Computed values

hcp Lu
functional: PBE
lowest optical-branch frequency at the BZ center (negative for an imaginary mode): 68.76 cm-1

BaAu2Se2 (I4/mmm)
functional: LDA
lowest optical-branch frequency at the BZ center (negative for an imaginary mode): -27.95 cm-1

GaInP2 (P3m1)
functional: LDA
lowest optical-branch frequency at the BZ center (negative for an imaginary mode): 45.64 cm-1

BiCuSeO (P4/nmm, #129), pressurized to 7.5 GPa
functional: PBEsol
lowest optical-branch frequency at the BZ center (negative for an imaginary mode): 69.06 cm-1

MoSi2-type Au2Al, pressurized to 4 GPa
functional: SevenNet-0 (machine-learned potential)
lowest optical-branch frequency at the BZ center (negative for an imaginary mode): 54.53 cm-1

MgCd2CuO4 (R3m, #160)
functional: CHGNet 0.3.0 (machine-learned potential)
lowest optical-branch frequency at the BZ center (negative for an imaginary mode): 34.70 cm-1

AgO4I (I-42m, #121), +0.5% (001) biaxial strain
functional: PBE+D3(BJ)
lowest optical-branch frequency at the BZ center (negative for an imaginary mode): 77.26 cm-1

BiScAl2O6 (I-42m, #121)
functional: PBEsol
lowest optical-branch frequency at the BZ center (negative for an imaginary mode): -222.8 cm-1

Al2TeSe (R3m)
functional: PBE+D3(BJ)
lowest optical-branch frequency at the BZ center (negative for an imaginary mode): 54.25 cm-1
average ε∞: 7.725

hcp Ti
functional: PBE
lowest optical-branch frequency at the BZ center (negative for an imaginary mode): 132.9 cm-1

Se (P3121, #152), +3% (0001) biaxial strain
functional: PBE+D3(BJ)
lowest optical-branch frequency at the BZ center (negative for an imaginary mode): 118.1 cm-1

β-Sn, -2.4% strain along the [110] axis, no transverse cell relaxation
functional: PBEsol
lowest optical-branch frequency at the BZ center (negative for an imaginary mode): 42.77 cm-1

B11 ZrAg
functional: PET-OMAD-S (machine-learned potential)
lowest optical-branch frequency at the BZ center (negative for an imaginary mode): 127.2 cm-1

Pb2GeSiO8 (P-4m2)
functional: PET-OMat-S (machine-learned potential)
lowest optical-branch frequency at the BZ center (negative for an imaginary mode): -171.8 cm-1

In8P5As3 (Pm)
functional: GFN1-xTB (tight binding)
lowest optical-branch frequency at the BZ center (negative for an imaginary mode): 23.88 cm-1

Ca2ZrTeO6 (C2/m)
functional: SevenNet-l3i5 (machine-learned potential)
lowest optical-branch frequency at the BZ center (negative for an imaginary mode): -233.9 cm-1

SnPbSi6 (R3m, #160)
functional: r2SCAN
lowest optical-branch frequency at the BZ center (negative for an imaginary mode): 63.33 cm-1

NbRu2Al (P4/mmm, #123), shear strain of +6.75% between the [110] and [001] directions
functional: r2SCAN
lowest optical-branch frequency at the BZ center (negative for an imaginary mode): 160.9 cm-1

AgCu2Al (Imm2, #44)
functional: EAM (force field)
lowest optical-branch frequency at the BZ center (negative for an imaginary mode): 67.35 cm-1

Si-XII, +1% (0001) biaxial strain
functional: SCC-DFTB (tight binding)
lowest optical-branch frequency at the BZ center (negative for an imaginary mode): 137.2 cm-1

Ni3ZnO4 (Pm-3n)
functional: PBE
lowest optical-branch frequency at the BZ center (negative for an imaginary mode): -279.0 cm-1

TeN2 (P63/mmc, #194), fixed WN2 cell
functional: PET-OMat-S (machine-learned potential)
lowest optical-branch frequency at the BZ center (negative for an imaginary mode): -121.7 cm-1

TiPd2Ir (Fm-3m)
functional: PBEsol
lowest optical-branch frequency at the BZ center (negative for an imaginary mode): 107.9 cm-1

Zr2Rh4AlSb (R-3m, #166)
functional: PBEsol
lowest optical-branch frequency at the BZ center (negative for an imaginary mode): 55.48 cm-1